{"formula": "gas-phase reaction InH2Ph → InH + C6H6", "xc": "transition-state theory on ωB97M-V//PBE0-D3(BJ)", "remark": "not checked against measurements", "log10 of the high-pressure rate constant in s⁻¹ (200 °C)": -13.2, "log10 of the high-pressure rate constant in s⁻¹ (300 °C)": -8.6, "log10 of the high-pressure rate constant in s⁻¹ (400 °C)": -5.3}
{"formula": "gas-phase reaction AlCl2(NHEt) → AlHCl2 + HN=CHMe", "xc": "transition-state theory on CCSD(T)//PBE0-D3(BJ)", "remark": "not checked against measurements; the saddle lies below the separated products", "log10 of the high-pressure rate constant in s⁻¹ (200 °C)": -4.0, "log10 of the high-pressure rate constant in s⁻¹ (300 °C)": -1.0, "log10 of the high-pressure rate constant in s⁻¹ (400 °C)": 1.1}
{"formula": "gas-phase reaction ZnMe(nPr) → ZnHMe + propene", "xc": "transition-state theory on r²SCAN-D4//PBE0-D3(BJ)", "remark": "not checked against measurements", "log10 of the high-pressure rate constant in s⁻¹ (200 °C)": -5.5, "log10 of the high-pressure rate constant in s⁻¹ (300 °C)": -2.2, "log10 of the high-pressure rate constant in s⁻¹ (400 °C)": 0.1}
{"formula": "the gas-phase reaction BMe2Et → BHMe2 + C2H4", "xc": "transition-state theory on ωB97M(2)//ωB97M-V", "remark": "not checked against measurements", "log10 of the high-pressure rate constant in s⁻¹ (200 °C)": -4.8, "log10 of the high-pressure rate constant in s⁻¹ (300 °C)": -1.8, "log10 of the high-pressure rate constant in s⁻¹ (400 °C)": 0.3}
{"formula": "gas-phase reaction GeH3(tBu) → GeH4 + Me2C=CH2", "xc": "transition-state theory on r²SCAN-D4//PBE0-D3(BJ)", "remark": "not checked against measurements", "log10 of the high-pressure rate constant in s⁻¹ (200 °C)": -28.3, "log10 of the high-pressure rate constant in s⁻¹ (300 °C)": -21.0, "log10 of the high-pressure rate constant in s⁻¹ (400 °C)": -15.8}
{"formula": "the gas-phase reaction SiH3(NsBu2) → SiH2 + HNsBu2", "xc": "transition-state theory on ωB97M(2)//PBE0-D3(BJ)", "remark": "not checked against measurements", "log10 of the high-pressure rate constant in s⁻¹ (200 °C)": -17.6, "log10 of the high-pressure rate constant in s⁻¹ (300 °C)": -12.2, "log10 of the high-pressure rate constant in s⁻¹ (400 °C)": -8.4}
{"formula": "gas-phase reaction SiHMe(OEt)2 → SiHMe(OH)(OEt) + C2H4", "xc": "transition-state theory on PBE0-D3(BJ)", "remark": "not checked against measurements", "log10 of the high-pressure rate constant in s⁻¹ (200 °C)": -15.4, "log10 of the high-pressure rate constant in s⁻¹ (300 °C)": -10.4, "log10 of the high-pressure rate constant in s⁻¹ (400 °C)": -6.8}
{"formula": "gas-phase reaction SnH3Ph → SnH2 + C6H6", "xc": "transition-state theory on PBE0-D3(BJ)", "remark": "not checked against measurements", "log10 of the high-pressure rate constant in s⁻¹ (200 °C)": -9.9, "log10 of the high-pressure rate constant in s⁻¹ (300 °C)": -5.9, "log10 of the high-pressure rate constant in s⁻¹ (400 °C)": -3.1}
{"formula": "gas-phase reaction ZrCl3(OiPr) → ZrCl3(OH) + propene", "xc": "transition-state theory on ωB97M-V//PBE0-D3(BJ)", "remark": "not checked against measurements", "log10 of the high-pressure rate constant in s⁻¹ (200 °C)": -11.5, "log10 of the high-pressure rate constant in s⁻¹ (300 °C)": -7.1, "log10 of the high-pressure rate constant in s⁻¹ (400 °C)": -4.0}
{"formula": "gas-phase reaction GaH2(NEt2) → GaH3 + EtN=CHMe", "xc": "transition-state theory on CCSD(T)//PBE0-D3(BJ)", "remark": "not checked against measurements", "log10 of the high-pressure rate constant in s⁻¹ (200 °C)": -2.9, "log10 of the high-pressure rate constant in s⁻¹ (300 °C)": -0.1, "log10 of the high-pressure rate constant in s⁻¹ (400 °C)": 1.9}
{"formula": "gas-phase reaction AlH2Et → AlH + C2H6", "xc": "transition-state theory on CCSD(T)//PBE0-D3(BJ)", "remark": "not checked against measurements", "log10 of the high-pressure rate constant in s⁻¹ (200 °C)": -14.8, "log10 of the high-pressure rate constant in s⁻¹ (300 °C)": -10.0, "log10 of the high-pressure rate constant in s⁻¹ (400 °C)": -6.6}
{"formula": "gas-phase reaction SbH2(iBu) → SbH3 + Me2C=CH2", "xc": "transition-state theory on PBE0-D3(BJ)", "remark": "not checked against measurements", "log10 of the high-pressure rate constant in s⁻¹ (200 °C)": -12.1, "log10 of the high-pressure rate constant in s⁻¹ (300 °C)": -7.6, "log10 of the high-pressure rate constant in s⁻¹ (400 °C)": -4.4}
{"formula": "gas-phase reaction BiH2(OMe) → BiH3 + HCHO", "xc": "transition-state theory on CCSD(T)//PBE0-D3(BJ)", "remark": "not checked against measurements", "log10 of the high-pressure rate constant in s⁻¹ (200 °C)": -11.1, "log10 of the high-pressure rate constant in s⁻¹ (300 °C)": -6.8, "log10 of the high-pressure rate constant in s⁻¹ (400 °C)": -3.8}
{"formula": "gas-phase reaction ZnH(OiPr) → ZnH2 + Me2CO", "xc": "transition-state theory on r²SCAN-D4//PBE0-D3(BJ)", "remark": "not checked against measurements", "log10 of the high-pressure rate constant in s⁻¹ (200 °C)": 0.0, "log10 of the high-pressure rate constant in s⁻¹ (300 °C)": 2.4, "log10 of the high-pressure rate constant in s⁻¹ (400 °C)": 4.1}
{"formula": "gas-phase reaction PH2F → PH + HF", "xc": "transition-state theory on ωB97M-V//PBE0-D3(BJ)", "remark": "not checked against measurements; the program warned about an electronic state; the products need a change of spin", "log10 of the high-pressure rate constant in s⁻¹ (200 °C)": -20.1, "log10 of the high-pressure rate constant in s⁻¹ (300 °C)": -14.2, "log10 of the high-pressure rate constant in s⁻¹ (400 °C)": -9.9}
{"formula": "the gas-phase reaction GaH2(OiPr) → GaH + iPrOH", "xc": "transition-state theory on ωB97M-V//PBE0-D3(BJ)", "remark": "not checked against measurements", "log10 of the high-pressure rate constant in s⁻¹ (200 °C)": -12.5, "log10 of the high-pressure rate constant in s⁻¹ (300 °C)": -8.0, "log10 of the high-pressure rate constant in s⁻¹ (400 °C)": -4.7}
{"formula": "the gas-phase reaction B(NHtBu)3 → B(NH2)(NHtBu)2 + Me2C=CH2", "xc": "transition-state theory on r²SCAN-D4//PBE0-D3(BJ)", "remark": "not checked against measurements", "log10 of the high-pressure rate constant in s⁻¹ (200 °C)": -17.5, "log10 of the high-pressure rate constant in s⁻¹ (300 °C)": -12.1, "log10 of the high-pressure rate constant in s⁻¹ (400 °C)": -8.4}
{"formula": "gas-phase reaction AlH2(SiMe3) → AlH + SiHMe3", "xc": "transition-state theory on r²SCAN-D4//PBE0-D3(BJ)", "remark": "not checked against measurements", "log10 of the high-pressure rate constant in s⁻¹ (200 °C)": -4.2, "log10 of the high-pressure rate constant in s⁻¹ (300 °C)": -1.3, "log10 of the high-pressure rate constant in s⁻¹ (400 °C)": 0.7}
{"formula": "the gas-phase reaction SeHCl → Se + HCl", "xc": "transition-state theory on ωB97M-V", "remark": "not checked against measurements; the products need a change of spin", "log10 of the high-pressure rate constant in s⁻¹ (200 °C)": -8.4, "log10 of the high-pressure rate constant in s⁻¹ (300 °C)": -4.6, "log10 of the high-pressure rate constant in s⁻¹ (400 °C)": -1.9}
{"formula": "gas-phase reaction InH2(vinyl) → InH + C2H4", "xc": "transition-state theory on ωB97M(2)//PBE0-D3(BJ)", "remark": "not checked against measurements", "log10 of the high-pressure rate constant in s⁻¹ (200 °C)": -12.3, "log10 of the high-pressure rate constant in s⁻¹ (300 °C)": -7.8, "log10 of the high-pressure rate constant in s⁻¹ (400 °C)": -4.7}
{"formula": "the gas-phase reaction Sb(NHtBu)3 → Sb(NH2)(NHtBu)2 + Me2C=CH2", "xc": "transition-state theory on CCSD(T)//PBE0-D3(BJ)", "remark": "not checked against measurements", "log10 of the high-pressure rate constant in s⁻¹ (200 °C)": -17.3, "log10 of the high-pressure rate constant in s⁻¹ (300 °C)": -12.0, "log10 of the high-pressure rate constant in s⁻¹ (400 °C)": -8.2}
{"formula": "gas-phase reaction TiCp2(NMe2)2 → TiCp2H(NMe2) + MeN=CH2", "xc": "transition-state theory on r²SCAN-D4//PBE0-D3(BJ)", "remark": "not checked against measurements", "log10 of the high-pressure rate constant in s⁻¹ (200 °C)": -8.2, "log10 of the high-pressure rate constant in s⁻¹ (300 °C)": -4.6, "log10 of the high-pressure rate constant in s⁻¹ (400 °C)": -2.0}
{"formula": "gas-phase reaction BH2(NEtMe) → BH2(NHMe) + C2H4", "xc": "transition-state theory on r²SCAN-D4//PBE0-D3(BJ)", "remark": "not checked against measurements", "log10 of the high-pressure rate constant in s⁻¹ (200 °C)": -23.8, "log10 of the high-pressure rate constant in s⁻¹ (300 °C)": -17.2, "log10 of the high-pressure rate constant in s⁻¹ (400 °C)": -12.4}
{"formula": "gas-phase reaction Sr(OEt)2 → Sr(OH)(OEt) + C2H4", "xc": "transition-state theory on ωB97M(2)//PBE0-D3(BJ)", "remark": "not checked against measurements", "log10 of the high-pressure rate constant in s⁻¹ (200 °C)": -15.3, "log10 of the high-pressure rate constant in s⁻¹ (300 °C)": -10.3, "log10 of the high-pressure rate constant in s⁻¹ (400 °C)": -6.8}